| Formula | Symmetry | Case | Theory | Calculated band gap [eV] |
|---|---|---|---|---|
| Sc2GaSn3 | I41/amd | (001) surface, 15.1 Å film | hybrid DFT (HSE06) | 0.00 |
| MgIrAgIn | F-43m, #216 | (110) face, thickness t = 4.6 Å | hybrid DFT (HSE06) | 0.00 |
| CsAlTe2 | I4/mcm, #140 | (100) face, thickness t = 13.4 Å | rVV10 | 2.04 |
| BaZn2Sb2 | P4/nmm, #129 | (100) face, thickness t = 10.1 Å | DFT-PBEsol | 0.00 |
| AgCuF6 | R-3, #148 | - | HISS | 3.55 |
| Sn2HfSiO6 | R3, #146 | 2D sheet, 2-layer stack | DFT (r2SCAN) | 2.70 |
| Fe2NiGa | I4/mmm, #139 | (100) face, thickness t = 3.5 Å | hybrid DFT (HSE06) | 0.00 |
| Mg3Pd2In | P4/mmm | (110) surface, 8.7 Å film | HISS | 0.00 |
| BaGa2Ge2 | P-3m1, #164 | (10-11) face, thickness t = 6.7 Å | EV93 | 0.00 |
| PbSnSe2 | R-3m, #166 | (11-20) face, thickness t = 4.3 Å | optB88-vdW | 1.24 |
| Al5InGa6O18 | P1 | - | DFT-PBEsol | 2.91 |
| EuCa2Pb4 | Immm | - | hybrid DFT (HSE06) | 0.00 |
| TeSO4 | Ima2 | - | DFT-PBEsol | 2.99 |
| TiNb2Mo3 | Amm2 | (010) surface, 6.8 Å film | HISS+SOC | 0.00 |
| Cs2SnCl3Br | I4mm, #107 | (100) face, thickness t = 13.7 Å | DFT (r2SCAN) | 2.17 |
| AlCl3 | R-3, #148 | 2D sheet, number of layers: 1 | HSE06+D3 | 7.15 |
| La3Ni2Ge2 | Immm | (010) surface, 8.6 Å film | HISS | 0.00 |
| Pt3Pd | P63/mmc, #194 | (0001) face, thickness t = 9.3 Å | r²SCAN+SOC | 0.00 |
| CsNa5Bi2 | P3m1, #156 | (11-20) face, thickness t = 10.9 Å | hybrid DFT (HSE06) | 0.48 |
| Cs2In2As2O | C2/m, #12 | - | r²SCAN+rVV10+SOC | 1.25 |
| Au7Ag2In2 | C2/m | (110) surface, 18.6 Å film | DFT-PBEsol | 0.00 |
| CsGaBr4 | Pnma | (100) surface, 6.1 Å film | GW (G₀W₀@r²SCAN) | 7.93 |
| CuSnSb2 | I-42d | (110) surface, 6.5 Å film | DFT (LDA) | 0.00 |
| Hg2Zn3Se2Te3 | R3m, #160 | (11-20) face, thickness t = 8.6 Å | hybrid DFT (HSE06) | 1.81 |